DFT results

| crystal | space group | system | theory | remark | result |
|---|---|---|---|---|---|
| cubic YCo2Sn | Fm-3m | - | DFT-PBEsol | - | density of states within about 0.2 eV of the Fermi level 0.431 states/eV per atom; mean Fermi velocity 3.686 10⁵ m/s; spin polarisation near the Fermi level 74.30 %; shear modulus (Hill average) 67.20 GPa; Young's modulus (Hill average) 173.1 GPa; largest spin moment on one atom 0.615 μB |
| rhombohedral Ca2ZrPbO6 | R3 | - | DFT-r2SCAN | - | electron effective mass 0.71 m_e |
| PdAl | P213 | +1% biaxial strain in the (001) plane | PET-MAD-S 1.6 (machine-learned potential) | - | volume 14.6 Å³/atom |
| tetragonal LiAgGa2Te4 | I-4 | uniaxial [110] strain of +2.4% | r²SCAN+D4 | - | energy relative to the unstrained cell 2.099 meV/atom; uniaxial stress, positive in tension 0.926 GPa |
| tetragonal Hf2PtNiGe2 | P-4m2 | - | PET-OMat-S (machine-learned potential) | - | volume 18.2 Å³/atom |
| cubic Y6SnSiC2 | Fm-3m | - | DFT-HSE06 | - | volume 22.6 Å³/atom |
| CuNbO3 | C2/m | +3% biaxial strain in the (100) plane | r²SCAN+D3(BJ)-ATM | doubtful | mean electronic relative permittivity 5.691; long-wavelength refractive index (mean over directions) 2.385 |
| Ca3FeNb2O9 | P-3m1 | - | vdW-DF | - | density of states within about 0.4 eV of the Fermi level 0.159 states/eV per atom; spin polarisation near the Fermi level -92.88 %; largest spin moment on one atom 3.704 μB |
| YGaO2Se | P4mm | - | DFT-HSE06 | - | bulk modulus 110 GPa |
| rhombohedral Cd2Hg2ZnTe5 | R3m | - | Stillinger-Weber (force field) | - | volume 32.6 Å³/atom |
| rhombohedral Al2B3P4As | R3m | - | DFT-HSE06 | - | formation energy -0.28 eV/atom |
| hafnium lead carbide MAX phase | - | - | DFT-HSE06 | - | formation energy -0.74 eV/atom |
| orthorhombic MoRu3Al2 | Cmmm | - | DFT-HSE06 | - | volume 13.6 Å³/atom |
| orthorhombic AuAs | Imma | - | OFR2 | - | volume 20.0 Å³/atom |
| orthorhombic MgPb4S5 | Immm | - | PET-OMAD-S (machine-learned potential) | - | formation energy -0.70 eV/atom |
| orthorhombic Hf2V2N3 | Imm2 | - | DFT-r2SCAN | - | density of states within about 0.2 eV of the Fermi level 0.538 states/eV per atom |